Simulation summary

[r2SCAN molecular dynamics] uncovered Ag(100) substrate, recoil ejection of Ag from the surface, kick along the outward normal to the Ag atom, which has 8 Ag-Ag bonds to the surface and is outermost, 1.33 nm² cell at 0 K (remark: not checked against measurements): estimated kinetic energy remaining in the outward motion of Ag once free of the surface, given a recoil of 3.781 eV = 0.11 eV, estimated kinetic energy remaining in the outward motion of Ag once free of the surface, given a recoil of 5.028 eV = 1.47 eV